DFT results

compound  case  method  remark  easier-direction activation barrier for a domain-wall step across the defect [eV]  migration barrier for the domain-wall step through the defect, harder direction [eV]  overall DW propagation barrier across the defect site (easier direction) [eV]  overall energy barrier for the domain wall to pass the defect, harder direction [eV]  activation energy for motion of an equal area of pristine domain wall [eV]
O vacancy at the 180° domain wall on (010) in polar orthorhombic (Pca2₁) HfO2  with the tetragonal pattern reversed and the polar layers in register, which is locally Pbca, at -2% biaxial strain across the polar axis, charge 0, defect at (0.25, 0.75, 0.25) of the non-polar parent's cell, 3-fold O site, one defect per 52 Å² of wall, wall moving with oxygen crossing the cation plane  r2SCAN on r2SCAN+rVV10 geometries  not checked against measurements  0.642  0.718  0.826  0.844  0.758